When tetragonal AuAg₄ intermetallic in I4/m is calculated with r2SCAN, the formation energy from the elements is -0.05 eV/atom.

We ran r2SCAN on a neutral In-site vacancy (V_In) (site 5 of 7) in triclinic In₇N₆As in P1 (supercell of 28 atoms) and found that its mean density of states in a window of roughly ±0.4 eV centred on EF is 0.245 states/eV per atom.

When the (100) surface of ScIn4N5 in I4/m (14.6 Å film) is calculated with HSE06, the CBM depth below vacuum is 3.92 eV.

We ran HSE06 on the (112̄0) face of hexagonal Ti₄SnN₂O in P6̄m2 (d_slab = 4.6 Å) and found that its workfunction is 3.17 eV.

We ran r2SCAN on tetragonal TiAgCuAl₉ intermetallic in P4mm and found that its mean density of states in a window of roughly ±0.4 eV centred on EF is 0.388 states/eV per atom.

When rhombohedral magnesium indium vanadium oxide Mg₂InVO₆ in R3 is calculated with HSE06, the theoretical largest spacing between adjacent energy levels near the Fermi level is 3.242 eV and the theoretical highest occupied to lowest unoccupied eigenvalue gap is 3.242 eV.

When TiMnRuSn in F-43m is calculated with r2SCAN (remark: doubtful), the total magnetic moment per atom is 0.51 Bohr magnetons per atom.

We ran PBEsol on a neutral Co vacancy (site 2 of 4) in NbCo9Al2 in P4/mmm (48-atom cell) and found that its mean density of states in a window of roughly ±0.4 eV centred on EF is 1.276 states/eV per atom, its spin polarization near the Fermi level is -55.73 %, its net spin magnetic moment per cell is 35.44 μB and its maximum site-projected spin moment is 1.461 μB.